{"compound": "rhombohedral silver thallium bismuth chloride (Ag2TlBiCl6)", "space_group": "R3", "system": "neutral point defect V_{Ag} (site 1 of 2), cell size N_atoms = 30", "method": "DFT (r2SCAN)", "mean radial displacement of the defect's first coordination shell (positive outward) [Å]": 0.138, "max. displacement of host atoms [Å]": 1.461}
{"compound": "trigonal intermetallic Ta2MoCo9", "space_group": "P-3m1", "system": "neutral point defect V_{Co} (next to 8 Co, 1 Mo and 3 Ta), cell size N_atoms = 36", "method": "DFT (r2SCAN)", "mean radial displacement of the defect's first coordination shell (positive outward) [Å]": -0.013, "max. displacement of host atoms [Å]": 0.091}
{"compound": "Co2NiCu5", "space_group": "Pmm2", "system": "neutral Co-on-Cu antisite (site 4 of 5), 32-atom cell", "method": "DFT (r2SCAN)", "mean radial displacement of the defect's first coordination shell (positive outward) [Å]": -0.003, "max. displacement of host atoms [Å]": 0.030}
{"compound": "rhombohedral barium zinc chromium oxide (BaZnCr2O8)", "space_group": "R-3", "system": "neutral point defect V_{Zn}, cell size N_atoms = 48", "method": "DFT (r2SCAN)", "mean radial displacement of the defect's first coordination shell (positive outward) [Å]": 0.143, "max. displacement of host atoms [Å]": 0.154}
{"compound": "KMgCuS2", "space_group": "P2/c", "system": "neutral Mg vacancy, 40-atom cell", "method": "DFT (r2SCAN)", "mean radial displacement of the defect's first coordination shell (positive outward) [Å]": 0.334, "max. displacement of host atoms [Å]": 0.843}
{"compound": "cubic intermetallic TiAuZn2", "space_group": "Fm-3m", "system": "neutral point defect V_{Zn}, cell size N_atoms = 32", "method": "DFT (r2SCAN)", "mean radial displacement of the defect's first coordination shell (positive outward) [Å]": -0.155, "max. displacement of host atoms [Å]": 0.317}
{"compound": "tetragonal SrZnSbF", "space_group": "P4/nmm", "system": "neutral point defect V_{Sb}, cell size N_atoms = 32", "method": "DFT (r2SCAN)", "mean radial displacement of the defect's first coordination shell (positive outward) [Å]": -0.323, "max. displacement of host atoms [Å]": 0.323}
{"compound": "monoclinic intermetallic Ti3NbCo8", "space_group": "Cm", "system": "neutral point defect V_{Co} (site 1 of 4), cell size N_atoms = 36", "method": "DFT (r2SCAN)", "remark": "doubtful: the result may have an error that comes from the set-up or the analysis", "mean radial displacement of the defect's first coordination shell (positive outward) [Å]": -0.130}